Computed values

Formula, Symmetry, System, Theory, Result, expt.
AgSn2Bi3, "R3m, No. 160", -, r2SCAN+rVV10, calculated density 8.35 g/cm3; ΔE vs. competing phases 43 meV/atom; E_coh per atom 2.91 eV per atom; N(EF) 0.16 per eV per atom, -
Tl3LuCd4Zn6Mn2Sc2S18, "P2/m, No. 10", -, r²SCAN, bulk elastic modulus 62 GPa, -
Ni2VO3(AsO4), "Cc, No. 9", -, r2SCAN+U, formation energy -1.67 eV per atom, -
MnRhO2(SeO3), "P21/c, No. 14", -, r2SCAN+U+rVV10, V/N 11.4 Å3/atom, -
Al2O3, R-3m, (0001) surface, r²SCAN, surface energy γ 0.11 J m-2, Al2O3 (phase not stated): mean surface energy = 0.905 J/m² (polycrystal)
HgIn2GeAs4, "I-42m, No. 121", -, HSEsol, formation energy -0.18 eV per atom, -
ordered Rb0.5Li0.5AgCl2, "I222, No. 23", -, HSE06, calculated smallest valence-to-conduction band separation at the same k-point 4.00 eV; calculated band-gap energy (incl. SOC) 2.90 eV, -
C3HBN, "P-3m1, No. 164", -, HSE06, calculated Eg 0.00 eV, -